Calculations on a Cd-on-vanadium substitution (Cd_V) (7-fold site) in V5Se4 (I4/m, #87) (substitution level 1/15) with GGA-PBEsol yield a lattice constant a of 9.217 Å, a lattice constant c of 3.366 Å, a mean distance from the doped site to its 7 nearest neighbours of 2.669 Å and a change in volume per atom of 3.620 %.
Calculations on the ScNb2Si2 (100) surface (P4/mbm, #127) (13.7 Å thick layer) with HISS yield a density of states within about 0.2 eV of the Fermi level of 0.487 states/eV per atom.
With MACE-MPA-0 (machine-learned potential), we obtain for Na substituting for Ca in CaSO4 (P6422) (1 in 6) a substitution energy of 4.16 eV.
Calculations on the Ti4IrCo (101) surface (P4/mmm, #123) (11.5 Å thick layer) with r²SCAN yield a net moment of 0.16 μB/atom.